Simulation summary

crystal  space group  method  result
Pt2HfMg  Cmcm, #63  r²SCAN  mean Bader effective charge Q_B of Mg 1.62 e; mean Bader effective charge Q_B of Hf 1.90 e; mean Bader effective charge Q_B of Pt -1.76 e
Pt2CoNa2O6  C2/m, #12  r2SCAN+U  mean Bader effective charge Q_B of Na 0.88 e; mean Bader effective charge Q_B of Co 1.37 e; mean Bader effective charge Q_B of Pt 1.54 e; mean Bader effective charge Q_B of O -1.04 e